[LDA] orthorhombic TaCoGe [Pnma, No. 62]: theoretical energy gap = 0.00 eV
[GW (G₀W₀@PBE)] monoclinic Sn₄Sb₃AsS₂Te₈ [Cm, No. 8]: theoretical energy gap = 0.18 eV
[HSE06] hexagonal Gd₂Tl [P6₃/mmc, No. 194]: theoretical energy gap = 0.00 eV
[vdW-DF3-opt2] Y3PdAg2 [P4/mmm], (110) surface, 5.0 Å film: theoretical energy gap = 0.00 eV
[v2-sregTM] tetragonal ZnIn₂Se₄ [P4̄2m, No. 111]: theoretical energy gap = 1.29 eV [experiment: ZnIn2Se4 (phase not stated): band gap = 1.82 eV (one of three discrepant reported values)]
[r²SCAN] cubic MgYCu₄ [F4̄3m, No. 216]: theoretical energy gap = 0.00 eV
[HISS] monoclinic Ba₂BiSbO₆: theoretical energy gap = 3.38 eV
[r²SCAN] imiterite (Ag2HgS2) [P21/c], (010) surface, 3.9 Å film: theoretical energy gap = 1.63 eV